Computed values

formula & space group & method & remark & enthalpy of mixing ΔH_mix from the I-4 end members Ag2ZnAsS4 and Ag2ZnAsSe4 [meV/atom] \\
\hline
ZnAg2AsSe2S2 & C2 & DFT (LDA) & doubtful: it includes the strain energy of another functional's geometry & 2.952 \\